First-principles data

When a substitutional Ba impurity at the Ge site in alpha-germanium selenide is calculated with r2SCAN+rVV10, the dNN(Ba–Se) at q = 0 is 3.12 Å and the displacement of Ba from the lattice site in charge state 0 is 0.60 Å.